DFT results

[r2SCAN with a full core hole] a-In–Ga–Zn–O with cation ratio In:Ga:Zn = 3:1:1, O atom (of those within 4 Å) whose 1s level changes most at an O vacancy (charge 0) (remark: such values missed their lab check; a learned potential made the glass; some sites may ionize in a larger cell; some sites include a lasting rearrangement of the glass): onset energy E_onset of the O K absorption edge at 0.25 Mb (average of 16 site values, 1 eV broadening, calibrated against the measured ZnO peak) = 531.75 eV, O K-edge XANES onset energy (minimum across 16 sites, 0.25 Mb cross-section criterion, 1 eV broadening, energy scale aligned with the measured ZnO peak) = 530.22 eV, photon energy at which the O K-edge absorption cross-section rises to 0.25 Mb (highest of 16 sites, 1 eV broadening, calibrated on the experimental ZnO peak) = 532.52 eV, 1σ dispersion in the onset position of the oxygen K absorption edge over 16 sites = 0.60 eV, O K-edge onset for O bonded to 3 In (σ = 0.25 Mb, 1 eV broadening, calibrated to expt. ZnO peak, avg. of 3 sites) = 530.78 eV, mean E_onset at the O K edge (3 sites bonded to 3 In + 1 Ga, threshold 0.25 Mb, broadening 1 eV, calibrated to expt. ZnO peak) = 531.78 eV
[r2SCAN-D4/SMD//B3LYP-D4 with 12 explicit outer waters] displacement of H2O from [IrCl4(H2O)2]⁻ by Cl⁻ to form [IrCl5(H2O)]²⁻ in water (remark: the same calculation in ωB97M-V/SMD missed its lab check; the method's mean absolute error on like measurements is 1.9 log units): lg K for complex formation at 25 °C = -2.4
[DFT (r2SCAN)] InGaZnO4 quenched into the amorphous state at 270 K ps⁻¹, O atom (neighbours Zn at 1.92 Å (which has 4 O), Zn at 1.97 Å (5 O), Zn at 2.07 Å (5 O), In at 2.13 Å (5 O); 2.47 Å from the defect) at interstitial H (charge 0; as H on metal; nearest metals Zn at 1.8 Å, Ga at 2.0 Å, Zn at 2.7 Å, In at 3.1 Å and Ga at 3.1 Å) (remark: a learned potential made the glass; the structure isn't a minimum in HSE06; this form is never the stable one in HSE06): s contribution to the local spin moment in the PAW sphere = 0.003 electrons, p-orbital spin population in the atom's PAW sphere = 0.074 electrons
[rev-vdW-DF2] (100) face of iridium with one germanium atom incorporated substitutionally in its first atomic layer (remark: this method missed its lab check on pure metals; the real surface reconstructs, unlike this one): substitutional energy of Ge at the Ir site (μ_Ge and μ_Ir from the pure solids) = -1.19 eV, segregation energy E_seg with respect to the same type of site at a depth of 3.8 Å (negative if this site is favoured) = -1.79 eV
[ωB97M(2)//PBE0-D3(BJ)] gas-phase reaction Cr(tfac)3 → Cr(tfac)2 + tfac, tfac: trifluoroacetylacetonato (remark: not checked against measurements): bond dissociation energy at 298 K (as an enthalpy) = 340.2 kJ/mol
[PBEsol ΔSCF on r2SCAN+rVV10 geometries] hydroxylated α-Al2O3(0001), with 15.3 bridging OH per nm², Zn atom (bonded to 2 Cl, and to 2 O of the surface) of intact adsorbed ZnCl2, coverage 0.73 per nm² (remark: not checked against measurements): Zn 2p3/2 chemical shift referenced to the zinc atom bonded to 2 Cl in the free ZnCl2 molecule = -4.53 eV
[scalar-relativistic r2SCAN] two-atom system of uncharged Sc and Y in free space, lowest electronic state found, classical scattering, repulsive part of the potential, vs. center-of-mass energy (remark: not checked against measurements): momentum-transport cross section for collisions at 100 eV = 4.13 Å², momentum-transport cross section for collisions at 300 eV = 2.51 Å², momentum-transport cross section for collisions at 1000 eV = 1.29 Å², momentum-transport cross section for collisions at 3000 eV = 0.624 Å²
[HISS] O-deficient site (V_O) with added F close to the a-HfO2/a-In3GaZn2O8 interface, 2.9 Å from interface 1 on the amorphous In3GaZn2O8 side (remark: one site in one model; not checked against measurements): fluorine binding energy (positive when bound, relative to the free atom) for a charge-conserving reaction at q = +1 = 5.60 eV, binding energy of F relative to a free F atom (positive if bound), Fermi level at the CBM of amorphous In3GaZn2O8 = 5.34 eV